Simulation summary

According to r2SCAN+rVV10+SOC, InYAg$_{2}$I$_{6}$ [No. 146] has an average electron effective mass of 0.61 m_e.
According to DFT-PBEsol, NbTi$_{5}$CN$_{5}$ [No. 156] has a lowest ω$_{opt}$(Γ) (< 0 if imaginary) of 117.3 cm-1.
At the DFT-PBEsol level, BaCuGa [P-6m2] shows an in-plane ρλ product of 16.33 10⁻¹⁶ Ω m² and a c-axis resistivity scaling figure of merit (ρ$_{0λ}$) of 10.75 10⁻¹⁶ Ω m².
According to DFT-PBEsol, AlIn$_{3}$P$_{2}$Sb$_{2}$ [No. 6] has an E$_{form}$ of -0.16 eV per atom.
According to DFT-HSE06, Sn$_{3}$TeSe$_{5}$ [No. 146] (-0.75% (0001) biaxial strain) has a calculated band gap of 0.94 eV.
According to DFT-HSE06, Ag$_{2}$CuCoPb$_{4}$N$_{2}$ [No. 139] has a calculated band gap of 0.00 eV.
At the MACE-MPA-0 (machine-learned potential) level, CaMgGe [P4/nmm] shows a Γ-point frequency of the computational cell's topmost phonon branch of 277.9 cm-1.
At the GFN1-xTB (tight binding) level, SnSi$_{9}$ [No. 44] shows an atomic volume of 22.7 Å³/atom.
According to MACE-MPA-0 (machine-learned potential), Ga$_{3}$CuIn$_{2}$O$_{6}$ [No. 12] (+1.5% (001) biaxial strain) has an energy relative to the unstrained structure of 4.924 meV atom⁻¹ and a mean in-plane stress (negative in compression) of 3.991 GPa.
According to HSE06+D3(BJ), BiSbSe$_{3}$ [No. 160] (P = 3 GPa) (remark: doubtful: the gap is so narrow that the bands may be crossed or inverted) has a calculated band gap of 0.07 eV.
At the MS2 level, TiNbGe [I4/mmm] shows a calculated band gap of 0.00 eV.
At the r2SCAN+D3(BJ)-ATM level, NbOClBr$_{2}$ [No. 5] (ε_[100] = -1.6%, uniaxial) shows a calculated direct band gap of 2.356 eV.
According to MACE-MPA-0 (machine-learned potential), PbSnBa$_{2}$O$_{6}$ [No. 12] (ε_[100] = +2%, uniaxial) has an energy relative to the unstrained structure of 3.006 meV atom⁻¹ and a uniaxial stress (+ tensile, − compressive) of 3.100 GPa.
At the LC-ωPBE level, AlBP$_{2}$ [No. 31] (ε_[100] = +1.5%, uniaxial) shows a calculated band gap of 5.99 eV.
According to HISS, CuAuAgSbTe$_{4}$ [No. 16] has a calculated band gap of 0.00 eV.
At the DFT-PBEsol level, Zn$_{2}$MgSe$_{3}$ [No. 156] shows an average electron effective mass of 0.11 m_e.